First-principles data

Within DFT (PBEsol), MnCu2SeO6 (space group R3) (on the lattice of MnCu2TeO6) is found to have a net moment of 0.10 μB per atom.
Within HSEsol, CaLaFe4Ge4 (space group P4/mmm) is found to have a net moment of 1.15 μB per atom.
Within hybrid DFT (HSE06), Ru2CoPt4Cu (space group P4/mmm) (-1% biaxial strain in the (001) plane) is found to have a net moment of 0.99 μB per atom.
Within DFT (r2SCAN), Co₁₀NiPtAl₄ (space group Imm2) (-3% uniaxial strain along [100]) (remark: doubtful: the cells may be in different spin or electronic states, so their differences needn't come from the stated change) is found to have a net moment of 0.92 μB per atom.
Within DFT (r2SCAN), Ti3VCrN5 (space group R3m) is found to have a net moment of 0.36 μB per atom.
Within DFT (PBEsol), MgCuZn4O6 (space group P3) is found to have a net moment of 0.08 μB per atom.
Within optPBE-vdW, Ta₃MnIr₄ (space group Cmmm) is found to have a net moment of 0.18 μB per atom.
Within hybrid DFT (HSE06), MgMn₂SSe₂ (space group Imm2) (on the lattice of MgZn2SSe2) is found to have a net moment of 1.67 μB per atom.
Within DFT (r2SCAN), C₁₄H₂₆NiO₆ (space group P-1) is found to have a net moment of 0.04 μB per atom.
BaIrF₆ (space group R-3m) was studied in DFT (r2SCAN), where its net moment equals 0.12 μB per atom.
Cd2CoHgTe4 (space group Pmm2) was studied in DFT (PBEsol) (remark: doubtful: it relaxed to a cell whose proportions differ from the given one's by over 8%), where its net moment equals 0.00 μB per atom.
Ag₂FeCuAs₂O₈ (space group P-4) was studied in AM05 (remark: doubtful: the cells may be in different spin or electronic states, so their differences needn't come from the stated change), where its net moment equals 0.31 μB per atom.
Nb₃Mn (space group P4/nmm) was studied in PBEsol+SOC (remark: not the ground state), where its net moment equals 0.57 μB per atom.
Within hybrid DFT (HSE06), CsCrSb2S7 (space group C2) (spins parallel) is found to have a net moment of 0.27 μB per atom.
kappa-phase Zr₉Mo₄Fe was studied in DFT (PBE), where its net moment equals 0.00 μB per atom.
AlCrNi₂C (space group P4/mmm) was studied in DFT (PBEsol), where its net moment equals 0.13 μB per atom.
CoAl2SO8 (space group Cmmm) (-1.6% biaxial strain in the (001) plane) was studied in hybrid DFT (HSE06), where its net moment equals 0.08 μB per atom.
Within WC, DyNb₂Al₄ (space group I4/mmm) is found to have a net moment of 0.71 μB per atom.
Within B1WC, CsScMnI₆ (space group P312) is found to have a net moment of 0.56 μB per atom.
Within DFT (r2SCAN), NaRuO3 (space group R-3c) (remark: not the ground state; doubtful) is found to have a net moment of 0.41 μB per atom.
Ba3NiO4 (space group R-3c) (+1% biaxial strain in the (0001) plane) was studied in hybrid DFT (HSE06), where its net moment equals 0.25 μB per atom.
Cr₂Te₂ClI (space group Pmm2) was studied in TM, where its net moment equals 1.01 μB per atom.
Mn6SiGeC2 (space group I-42m) (+3% biaxial strain in the (001) plane, other dimensions held) was studied in DFT (r2SCAN), where its net moment equals 1.56 μB per atom.
Within r2SCAN+rVV10, TiV₂SSe₅ (space group P3m1) is found to have a net moment of 0.23 μB per atom.